First-principles data

ordered AlP₀.₇₅As₀.₂₅ (R3m, No. 160); SevenNet-l3i5 (machine-learned potential); average volume per atom: 21 Å3/atom
AlGa2BP4 (P-42m); GFN1-xTB (tight binding); average volume per atom: 19 Å3/atom